Calculated properties

r2SCAN+D3(BJ)-ATM gives HfZn2Si in P4/mmm a cell volume per atom of 15.2 A^3/atom.

PET-OMat-S (machine-learned potential) gives Ag2RuW in Amm2, No. 38 a cell volume per atom of 16.3 A^3/atom.

r2SCAN gives Br6LaRb3 in C2/m, No. 12 a D_calc of 3.368 g cm⁻³, a mean distance to the closest neighbouring atom of 3.088 angstrom, a unit-cell parameter a of 14.28 angstrom, a b of 8.420 angstrom, a unit-cell parameter c of 8.554 angstrom and a cell angle beta (conventional cell) of 123.0 °.

r2SCAN+rVV10 predicts that La3CoSn in Pm-3m (-1.6% biaxial strain in the (111) plane) has a mean density of states in a window of roughly ±0.2 eV centred on E_F of 0.672 states/eV per atom.

WC predicts that Ge2HfNbTaZr in C2/c, No. 15 has a mean density of states in a window of roughly ±0.4 eV centred on E_F of 0.512 states/eV per atom.

PBEsol predicts that Cs2F5Mo in P4/mmm, No. 123 (-0.75% isotropic strain within the (001) plane) (remark: not the ground state) has a net magnetic moment μ of 0.38 μB/atom.

PET-OMAD-S (machine-learned potential) predicts that MgTa2C in R-3m has a Hill shear modulus of 78.74 GPa, a polycrystalline Young's modulus (Hill) of 197.6 GPa, an elastic stiffness constant C11 of 282.8 GPa, an elastic stiffness constant C12 of 62.63 GPa, an elastic stiffness constant C13 of 74.83 GPa and an elastic stiffness constant C33 of 223.9 GPa.

HSE12s predicts that AgCdCuSSnTe3 in P1, No. 1 has a calculated band gap E_g of 0.78 eV.

PBEsol predicts that cubic O2Sn in Pa-3, No. 205 (remark: without LO-TO splitting) has a highest optical phonon frequency at Γ of 631 cm-1. Measurements on O2Sn (rutile, P42/mnm) find a highest zone-centre phonon of 777 cm⁻¹ (single crystal, B2g mode).

r2SCAN gives Cu3Rh in Pmmm, No. 47 an intrinsic resistivity at 300 K of 12.2 micro-ohm cm.

r2SCAN gives Ti3Zr in Cmcm, No. 63 a cell volume per atom of 18.9 A^3/atom.

PBEsol predicts that BrF3PdRb2 in Amm2, No. 38 (remark: doubtful) has a CBM effective mass of 1.51 m_e.